Calculated properties

[N12] CsKLi2Sn2S4 in Cm: theoretical VBM–CBM gap = 1.38 eV